{"formula": "(110)-oriented GaTiTaO6 surface", "sg": "P-42_1m", "xc": "DFT (r2SCAN)", "surface energy γ [J/m²]": 0.87}